formula; space group; functional; result
Sn5Sb6; R-3m, #166; GGA-PBEsol; "density 6.99 g cm⁻³; energy relative to competing phases -3 meV/atom; density of states at the Fermi level 0.44 per eV per atom"
Mg2HgCdS4; I-42m, #121; r²SCAN; "single-particle level of the hole polaron measured from the VBM 0.89 eV; hole self-trapping energy 0.03 eV"
CaSnF6; P42/mcm, #132; r2SCAN+rVV10; volume per atom 13.1 Å³ per atom
Be2GaPN4; I-4, #82; DD-r2SCANH with spin-orbit coupling; calculated bandgap 6.04 eV
maslovite (BiPtTe); -; r²SCAN; ΔEf -0.36 eV/atom
Sc8HfB12N2F(0001) slab; P-3m1, #164; r²SCAN; γ_surf 0.16 J/m2
Sc6Nb3C8; P-1, #2; r²SCAN; volume per atom 12.9 Å³ per atom
Rb5Li4CuMg2Zn3TeS9; Imm2, #44; r2SCAN+rVV10; "G 18 GPa; Young's modulus of elasticity 47 GPa"